Formula, Space group, Method, Remark, Relative energy vs. P-1 ordering [meV/atom]
Sn2S3Se, C2/m, r²SCAN+D3(BJ), -, -0.708
K4AuI2Cl, P2/m, PET-OMAD-S (machine-learned potential), -, -6.550
Hf4Mn2Fe3Co3, R-3m, r2SCAN, doubtful: it includes the strain energy of another functional's geometry, -7.313
MnFeCo3Ni2Pd, C2/c, HSE06, doubtful: it includes the strain energy of another functional's geometry, 0.150